At the PBEsol level, Hf2TaS3Se3 (P3m1) (-2.4% biaxial strain in the (0001) plane) shows a density of states within about 0.2 eV of the Fermi level of 0.297 states/eV per atom. According to MACE-MPA-0 (machine-learned potential), Na3Cu3P2 (Pmmm) (remark: without LO-TO splitting) has a highest zone-center phonon frequency of 517 cm⁻¹. According to LDA, In2SeS (P-3m1) has a mean electron effective mass of 0.07 electron masses. At the PBE+D3(BJ) level, BiNbCl8 (C2/m) (cell parameters taken from BiNbBr8) shows a theoretical smallest direct gap of 0.665 eV.